DFT results

We ran HSE06 on near-interfacial V_O defect with one S atom added, a-HfO₂ on a-In₂O₃ (2.0 Å from interface 1 on the amorphous HfO₂ side) (remark: one site in one model; shallow levels aren't counted; includes a wider rearrangement of the stack) and found that its stable charge with the Fermi level at the VBM of amorphous In2O3 is 4 e and its stable charge with the Fermi level at the CBM of amorphous In2O3 is 2 e.